{"formula": "Sc4SnBiN2", "sg": "P-6m2", "xc": "r2SCAN", "EFG Vzz (N) [×10²¹ V/m²]": 0.12, "N quadrupolar asymmetry parameter ηQ": 0.00, "magnitude of the N quadrupole coupling constant [MHz]": 0.059, "max. NQR freq. (N) [MHz]": 0.044}
{"formula": "Ca(OH)I", "sg": "C2/m", "xc": "r²SCAN+rVV10", "elastic constant C46 [GPa]": 2.5}